Computed values

Task: estimate the MACE-MPA-0 (machine-learned potential) result for NaBe2Zn2P3 (C2/m).
Answer: E_mix (ref. NaBe₄P₃ and NaZn₄P₃, both R3̄m) 87.68 meV per atom